Simulation summary

tetragonal ordered Ba0.5Sr0.5MgF4 [I-4, #82], electrons in the conduction band by r²SCAN+SOC -> 900 K Seebeck coefficient when doped to 1e+18 carriers per cubic centimeter -556 uV/K, 900 K Seebeck coefficient when doped to 1e+19 carriers per cubic centimeter -359 uV/K, 900 K Seebeck coefficient when doped to 1e+20 carriers per cubic centimeter -173 uV/K
trigonal Mg3Si2O5(OH)4 [P31m, #157] by r²SCAN and r²SCAN+rVV10 -> maximum polar-mode LO frequency ωLO 3851 cm^-1
orthorhombic SrCuF4 [Cmc21, #36] by r²SCAN and HSE06 -> elastic stiffness C44 22.3 GPa, elastic stiffness C55 36.2 GPa, elastic stiffness C66 29.6 GPa
orthorhombic dicalcium plumbide [Pnma, #62], absolute temperature 300 K by DFT-r2SCAN -> a-axis lattice thermal conductivity 1.1 W m⁻¹ K⁻¹, κL along b 1.5 W m⁻¹ K⁻¹, lattice thermal conductivity along [001] 1.2 W m⁻¹ K⁻¹